We ran PET-MAD-S 1.6 (machine-learned potential) on MgSc2Sn2 (P4/mbm, #127) and found that its minimum optical phonon frequency ω_min at the Γ point (imaginary modes negative) is 91.84 cm-1.
We ran PET-OMat-S (machine-learned potential) on Ti5NbAl6 (Immm) and found that its minimum optical phonon frequency ω_min at the Γ point (imaginary modes negative) is 87.54 cm-1.
When Y2ZrSb3 (I4/mmm, #139) is calculated with DFT-PBEsol, the minimum optical phonon frequency ω_min at the Γ point (imaginary modes negative) is 54.36 cm-1.
We ran DFT-PBEsol on BaPdZnSb2 (P4/nmm, #129) and found that its minimum optical phonon frequency ω_min at the Γ point (imaginary modes negative) is 51.09 cm-1.